With GGA-PBEsol, we obtain for the silver tantalum niobium oxide Ag2TaNb5O16 (space group #1) an orientationally averaged effective hole mass (harmonic average) of 2.138 mₑ, a modulus of rigidity (Hill average) of 43.36 GPa, an E_VRH of 117.0 GPa, a Voigt-Reuss-Hill Poisson ratio ν_VRH of 0.349 and a polycrystalline longitudinal elastic wave velocity v_l of 5.469 km/s.